DFT results

a-InGaZnO4 cooled at a rate of 3 × 10¹² K/s, O atom (bonded to 1 In and 3 Zn; 3.30 Å from the defect) at an O vacancy (charge 0; the missing O was bonded to 1 Ga and 3 Zn; nearest metals Ga at 1.6 Å, Zn at 1.8 Å, Zn at 1.8 Å, Zn at 3.1 Å and Ga at 3.4 Å) by LAK on r²SCAN geometries (remark: such values missed their lab check; a learned potential made the glass) -> quadrupole coupling C_Q of ¹⁷O 2.10 MHz
free pair of neutral iron and hafnium atoms, lowest-lying state found, measured from the free-atom dissociation limit by scalar-relativistic PBE0 (remark: not checked against measurements) -> interaction energy (0.7 Å apart) 662.2 eV, interaction energy (0.8 Å apart) 364.1 eV, interaction energy (0.9 Å apart) 205.3 eV
substitutional Br at the Rh site 4.3 Å below the Al/Rh-terminated RhAl(110) surface by rev-vdW-DF2 -> height of Br above the clean surface's top atoms -3.95 Å, displacement of Br from the lattice site 0.39 Å, distance from Br to the nearest Al 2.61 Å, distance from Br to the nearest Rh 2.75 Å, Bader charge of Br -0.87 e, largest displacement of a host atom 0.30 Å
TiF2* → TiF* + F* on C49 TiSi2(021) (Si-terminated, a < c < b setting) by rev-vdW-DF2 (remark: this method missed its lab check; the surface itself rearranges) -> activation barrier from the adsorbed reactant 0.59 eV
the aqueous cleavage of the Si-N bond of Si(OH)2-NH in the ring Si(OH)2NH(SiH2NH) (a cluster model of silicon nitride) by water (helped by H3PO4), 3 further explicit waters, etchant at 1 mol/L, associative path by ωB97M-V/SMD//B3LYP-D4 (remark: this method missed its lab check) -> electronic energy of the reactant complex relative to the separated reactants -67.6 kJ/mol, electronic energy of the first transition state relative to the separated reactants (Si-O forms) -49.1 kJ/mol, electronic energy of the first intermediate relative to the separated reactants (adduct) -102.1 kJ/mol, electronic energy of the second intermediate relative to the separated reactants (adduct) -101.5 kJ/mol, electronic energy of the second transition state relative to the separated reactants (Si-N breaks and 2 H transfers) -93.4 kJ/mol, electronic energy of the product complex relative to the separated reactants -175.4 kJ/mol
H-covered Si(001)-2×1, reaction SnH4(g) + H* → SnH3* + H2(g) (exchange with a surface group; the molecule's Sn atom gives one of its own H atoms to the leaving group, and takes the surface's) at a surface Si atom, slab model with a 2.36 nm² lateral cell by ωB97M-V//r²SCAN+rVV10 (remark: not checked against measurements) -> activation barrier (from the adsorbed state) 2.30 eV, transition-state energy (relative to the separated reactants) 1.98 eV, reverse barrier (from the adsorbed products) 2.45 eV, overall barrier (largest rise from any state to a later one, desorption included) 2.30 eV
gaseous RuHCl2⁺, triplet, cation of: dichlorohydridoruthenium by B2GP-PLYP-D3(BJ)//ωB97X-D3(BJ) (remark: the singlet is spin-contaminated, so the true gap is probably about twice this) -> electronic energy of the singlet relative to the triplet 0.25 eV
wurtzite AlN (P63mc), Ge on Al's site next to Si on Al's site, in its lowest form at each charge by DFT (r2SCAN) (remark: the pair may not be bound; not checked against measurements) -> relaxation volume (charge +2, Fermi level at the valence band top) -1.8 Å³, relaxation volume (charge +2, Fermi level at the conduction band bottom) 11.7 Å³, slope of the formation energy with tensile biaxial strain in the (001) plane (charge +2, Fermi level at the valence band top) 253 meV/%, slope of the formation energy with tensile strain under uniaxial stress along [100] (charge +2, Fermi level at the valence band top, minimum over orientations) 90 meV/%, slope of the formation energy with tensile strain under uniaxial stress along [100] (charge +2, Fermi level at the valence band top, maximum over orientations) 91 meV/%
gas-phase reaction Al(CH3CH(CH3)O)Cl2 → Al(CH3CH(CH2)O)Cl + HCl by rev-vdW-DF2//PBE0-D3(BJ) (remark: not checked against measurements) -> reaction enthalpy at 298 K 228.7 kJ/mol
gas-phase dissociative ionization e⁻ + GaMe2(NHMe) → GaMe2 + NHMe⁺ (rearranged) + 2 e⁻ by CCSD(T)//ωB97X-D3(BJ) (remark: not checked against measurements) -> thermochemical threshold energy at 0 K 9.75 eV
free pair of neutral krypton and mercury atoms, lowest electronic state obtained, classical binary collision, repulsive part of the potential only, energy in the centre-of-mass frame by scalar-relativistic Hartree-Fock (remark: not checked against measurements) -> momentum-transfer cross section (at 100 eV) 5.37 Å², momentum-transfer cross section (at 300 eV) 3.41 Å², momentum-transfer cross section (at 1000 eV) 1.95 Å², momentum-transfer cross section (at 3000 eV) 1.06 Å²
amorphous Al2O3 surface bearing 7.2 OH groups per nm², reaction O-[C4H12NSi]* + Hf(NMe2)4 → O-Hf(NMe2)3* + [C4H12NSi]NMe2 (Hf(NMe2)4 = tetrakis(dimethylamido)hafnium) at a full inhibitor layer of bis(dimethylamino)dimethylsilane (bound by SiMe2(NMe2)2 + H* → SiC4H12N* + C2H7N; 1.8 per nm²), 1.11 nm² of surface per supercell by ωB97M-V//r²SCAN+rVV10 (remark: not checked against measurements; from a constrained structure, not a true saddle; one patch of a glass that a learned potential made; the slab has a lower form) -> transition-state energy (relative to the separated reactants) 0.95 eV, activation barrier (from the adsorbed state) 1.66 eV